First-principles data

crystal  space group  method  computed smallest same-k valence-to-conduction gap with SOC [eV]
BiLa3Te6  Cmc21, no. 36  r2SCAN+rVV10  0.63
SnPtBa2O6  R-3m, no. 166  r²SCAN  1.54
ZrMgNa2Te4  P2/m, no. 10  r2SCAN+rVV10  0.08
AgNaKSb  P21/m, no. 11  r2SCAN+rVV10  1.33
AgAcOS  P4/nmm, no. 129  r²SCAN  1.57
Re3HS4  C2/m, no. 12  r²SCAN  1.62
UBaON2  P4/mmm, no. 123  r²SCAN  0.44
ScNaTe2  R-3m, no. 166  r2SCAN+rVV10  1.23